{"formula": "GaN(0001), with OH on three in four of the top Ga atoms and H2O on the rest, after adsorbing 1.9 HF per nm²", "case": "1.05 nm² cell", "xc": "r2SCAN+rVV10", "remark": "a rebuilt layer, which a real surface needn't reach; the polar slab has an unscreened field; the starting surface has a lower form", "E_CBM − E_vac for the slab's top half [eV]": -3.19}
{"formula": "bare amorphous HfO2", "case": "ligand transfer O* + SOCl2 → O-SOCl* + Cl*, which hands Cl to a top Hf atom (originally bonded to 5 O), 1.19 nm² cell", "xc": "HSE06-D3(BJ)//r2SCAN+rVV10", "remark": "not checked against measurements; one patch of a glass that a learned potential made; other bonds change too", "reaction energy relative to the separated reactants [eV]": -3.81}